Calculated properties

Compound & Symmetry & Theory & Voigt–Reuss–Hill shear modulus [GPa] & Young's modulus (Voigt–Reuss–Hill average) [GPa] \\
\hline
monoclinic B$_{8}$MnV & P2/m & PET-OMat-S (machine-learned potential) & 227.7 & 523.0 \\